{"compound": "MgTiIrZn", "space_group": "F-43m", "method": "PET-OMAD-S (machine-learned potential)", "formation energy [eV per atom]": -0.45}
{"compound": "AgNiTi2", "space_group": "P4/mmm", "method": "BEEF-vdW", "formation energy [eV per atom]": -0.09}